GeSiS4 (I-4) by r²SCAN (remark: signs depend on the cell's orientation) => ions' part of the Pockels coefficient (r63) -0.78 pm/V, ions' part of the Pockels coefficient (r41) -0.79 pm/V, ions' part of the Pockels coefficient (r13) 0.12 pm/V, ions' part of the Pockels coefficient (r51) -0.34 pm/V
AgIn(BF4)2 (P-3) by r²SCAN (remark: has imaginary modes; without LO-TO splitting) => highest zone-center phonon 1084 cm⁻¹